Simulation summary

Experiment gives Al2O3 (phase not stated) a density of 4 g/cm³ (fiber). At the DFT-PBE level, Al2O3 [R-3] shows an a of 4.850 Å, a c lattice constant of 13.56 Å, a theoretical density of 3.677 g/cc, a mean NN distance of 1.865 Å and a mean separation ⟨d⟩ between aluminum and its 6 closest neighbors of 1.936 Å.